Calculated properties

w-AlN, nearest-neighbor Ga_Al–S_N pair, charge 0, spin 1/2, about Cs symmetry, nucleus: Al with 4 N at 1.86 to 1.91 Å, 3.31 Å from the atom with the most spin
functional: HSE06
aluminum-27 nuclear quadrupole coupling eQV_zz/h: -3.09 MHz
EFG asymmetry parameter η: 0.33
spin density integrated over the atom's Voronoi cell: 0.012 electrons
s-projected spin magnetization within the atom's PAW sphere: 0.004 electrons
l = 1 component of the spin population in the atom's PAW sphere: 0.003 electrons
d-projected spin magnetization within the atom's PAW sphere: 0.001 electrons

alpha-Al2O3, nearest-neighbor C_Al–Y_Al pair, charge +2, spin 1/2, about C1 symmetry, nucleus: Al with 6 O at 1.81 to 2.01 Å, 2.01 Å from the atom with the most spin
functional: r²SCAN on HSE06 geometries
aluminum-27 nuclear quadrupole coupling eQV_zz/h: -7.29 MHz
spin density integrated over the atom's Voronoi cell: -0.005 electrons

rutile SnO2 in P42/mnm, Al on Sn's site next to In on Sn's site, charge -1, spin 1/2, about Cs symmetry, nucleus: Al with 6 O at 1.86 to 2.06 Å, part of the defect, 2.06 Å from the atom with the most spin
functional: HSE06
aluminum-27 nuclear quadrupole coupling eQV_zz/h: -2.70 MHz
EFG asymmetry parameter η: 0.37
spin density integrated over the atom's Voronoi cell: -0.008 electrons
s-projected spin magnetization within the atom's PAW sphere: -0.002 electrons
l = 1 component of the spin population in the atom's PAW sphere: -0.003 electrons
d-projected spin magnetization within the atom's PAW sphere: -0.002 electrons

4H-SiC, nearest-neighbor Al_Si–Ge_Si pair, 4H polytype, charge 0, spin 1/2, on the hexagonal site of Si and the hexagonal site of Si, about C1 symmetry, nucleus: Al with 4 C at 1.96 to 2.01 Å, part of the defect, 2.01 Å from the atom with the most spin
functional: r²SCAN on HSE06 geometries
remark: probably depends on the cell's size
aluminum-27 nuclear quadrupole coupling eQV_zz/h: 5.33 MHz
spin density integrated over the atom's Voronoi cell: 0.018 electrons

tetragonal SrTiO3, nearest-neighbor Al_Ti–H_i pair, charge +1, spin 1/2, about C1 symmetry, nucleus: Al with 6 O at 1.85 to 2.06 Å and 1 H at 2.06 Å, part of the defect, 1.89 Å from the atom with the most spin
functional: DD-PBE0 on HSE06 geometries
remark: some of the distortion may be the host's own
aluminum-27 nuclear quadrupole coupling eQV_zz/h: 4.72 MHz
spin density integrated over the atom's Voronoi cell: -0.010 electrons

C in Fd-3m, Al on C's site next to Be on C's site, charge +1, spin 1, about C3v symmetry, nucleus: Al with 1 Be at 1.94 Å and 6 C at 1.96 to 2.14 Å, part of the defect, 1.96 Å from the atom with the most spin
functional: HSE06
aluminum-27 nuclear quadrupole coupling eQV_zz/h: -7.41 MHz
EFG asymmetry parameter η: 0.00
spin density integrated over the atom's Voronoi cell: 0.092 electrons
s-projected spin magnetization within the atom's PAW sphere: -0.014 electrons
l = 1 component of the spin population in the atom's PAW sphere: 0.045 electrons
d-projected spin magnetization within the atom's PAW sphere: 0.062 electrons